rhombohedral VB2 (R-3m); DFT-PBEsol (remark: doubtful); isotropically averaged Drude plasma energy: 1.776 eV; Drude plasma energy ħω_p along the c axis: 1.876 eV; c-axis resistivity–mean free path product: 49.74 10⁻¹⁶ Ω m²
CaGaO (P4/nmm); DFT-r2SCAN; isotropically averaged Drude plasma energy: 6.230 eV; ab-plane unscreened plasma frequency: 7.600 eV; Drude plasma energy ħω_p along the c axis: 0.952 eV; bulk resistivity × MFP, directional mean: 15.73 10⁻¹⁶ Ω m²; basal-plane ρλ: 10.62 10⁻¹⁶ Ω m²
rhombohedral Sb (R-3m), +1% biaxial strain in the (0001) plane; DFT-r2SCAN; isotropically averaged Drude plasma energy: 2.548 eV; ab-plane unscreened plasma frequency: 2.901 eV; Drude plasma energy ħω_p along the c axis: 1.630 eV; bulk resistivity × MFP, directional mean: 75.14 10⁻¹⁶ Ω m²; basal-plane ρλ: 59.86 10⁻¹⁶ Ω m²; c-axis resistivity–mean free path product: 153.5 10⁻¹⁶ Ω m²
B2 YRh; DFT-PBEsol (remark: doubtful); isotropically averaged Drude plasma energy: 4.265 eV